{"compound": "Ni2CoS6", "space_group": "Pbca, #61", "method": "r2SCAN", "largest atom-resolved magnetic moment [μ_B]": 1.27, "magnetization [T]": 0.00, "magnitude of the spin polarisation P at the Fermi energy [%]": 0.00, "ferromagnetic stabilization energy relative to the lowest competing magnetic order [meV per magnetic atom]": -38}
{"compound": "MnAlZrO5", "space_group": "P2_1/c, #14", "method": "r²SCAN+U", "largest atom-resolved magnetic moment [μ_B]": 3.21, "magnetization [T]": 0.00, "ferromagnetic stabilization energy relative to the lowest competing magnetic order [meV per magnetic atom]": -25}
{"compound": "PbNi4O8", "space_group": "P-1", "method": "HSE06", "remark": "the magnetic order is undecided", "largest atom-resolved magnetic moment [μ_B]": 0.87, "magnetization [T]": 0.00}
{"compound": "FeTa3N6", "space_group": "Pnma, #62", "method": "r2SCAN", "largest atom-resolved magnetic moment [μ_B]": 3.34, "magnetization [T]": 0.00, "ferromagnetic stabilization energy relative to the lowest competing magnetic order [meV per magnetic atom]": -36}
{"compound": "NiTiMoO6", "space_group": "Pna2_1, #33", "method": "r²SCAN+U", "remark": "the magnetic order is undecided", "largest atom-resolved magnetic moment [μ_B]": 1.67, "magnetization [T]": 0.24, "ferromagnetic stabilization energy relative to the lowest competing magnetic order [meV per magnetic atom]": 0.0}
{"compound": "Ba2BiCoO5", "space_group": "P2_1/c, #14", "method": "r²SCAN+U", "largest atom-resolved magnetic moment [μ_B]": 2.40, "magnetization [T]": 0.00, "ferromagnetic stabilization energy relative to the lowest competing magnetic order [meV per magnetic atom]": -65.5}
{"compound": "Nb6Mn6BeSi3As2", "space_group": "P321, #150", "method": "r2SCAN", "largest atom-resolved magnetic moment [μ_B]": 3.10, "magnetization [T]": 0.00, "magnitude of the spin polarisation P at the Fermi energy [%]": 0.00, "ferromagnetic stabilization energy relative to the lowest competing magnetic order [meV per magnetic atom]": -59}
{"compound": "V4CrRh", "space_group": "P-4m2, #115", "method": "r2SCAN", "largest atom-resolved magnetic moment [μ_B]": 1.69, "magnetization [T]": 0.00, "magnitude of the spin polarisation P at the Fermi energy [%]": 0.00, "ferromagnetic stabilization energy relative to the lowest competing magnetic order [meV per magnetic atom]": -58}
{"compound": "Fe3Al3Ge4", "space_group": "Im-3m, #229", "method": "r2SCAN", "largest atom-resolved magnetic moment [μ_B]": 1.89, "magnetization [T]": 0.00, "magnitude of the spin polarisation P at the Fermi energy [%]": 0.00, "ferromagnetic stabilization energy relative to the lowest competing magnetic order [meV per magnetic atom]": -57}
{"compound": "V4MnFe3", "space_group": "Im-3m, #229", "method": "r2SCAN", "largest atom-resolved magnetic moment [μ_B]": 2.87, "magnetization [T]": 0.28, "magnitude of the spin polarisation P at the Fermi energy [%]": 39}
{"compound": "Hf2TiO5", "space_group": "Pca2_1, #29", "method": "r²SCAN+U", "largest atom-resolved magnetic moment [μ_B]": 0.74, "magnetization [T]": 0.00, "ferromagnetic stabilization energy relative to the lowest competing magnetic order [meV per magnetic atom]": -27}
{"compound": "SrMoFe", "space_group": "Imma", "method": "r2SCAN", "largest atom-resolved magnetic moment [μ_B]": 3.02, "magnetization [T]": 0.00, "magnitude of the spin polarisation P at the Fermi energy [%]": 0.00, "ferromagnetic stabilization energy relative to the lowest competing magnetic order [meV per magnetic atom]": -112}
{"compound": "CuMgCrTe3", "space_group": "P3m1, #156", "method": "r²SCAN+rVV10", "remark": "the magnetic order is undecided", "largest atom-resolved magnetic moment [μ_B]": 3.43, "magnetization [T]": 0.25, "magnitude of the spin polarisation P at the Fermi energy [%]": 61, "ferromagnetic stabilization energy relative to the lowest competing magnetic order [meV per magnetic atom]": 0.0}
{"compound": "Cu(OH)Br", "space_group": "I4/mmm", "method": "r²SCAN+rVV10", "remark": "the magnetic order is undecided", "largest atom-resolved magnetic moment [μ_B]": 0.46, "magnetization [T]": 0.18, "magnitude of the spin polarisation P at the Fermi energy [%]": 53, "ferromagnetic stabilization energy relative to the lowest competing magnetic order [meV per magnetic atom]": 9}
{"compound": "MnFeO3", "space_group": "R3, #146", "method": "r2SCAN", "largest atom-resolved magnetic moment [μ_B]": 3.71, "magnetization [T]": 0.35, "magnitude of the spin polarisation P at the Fermi energy [%]": 100, "ferromagnetic stabilization energy relative to the lowest competing magnetic order [meV per magnetic atom]": -204}
{"compound": "BaAg2MnO6", "space_group": "P2_1/m, #11", "method": "r2SCAN", "largest atom-resolved magnetic moment [μ_B]": 2.40, "magnetization [T]": 0.00, "ferromagnetic stabilization energy relative to the lowest competing magnetic order [meV per magnetic atom]": -55}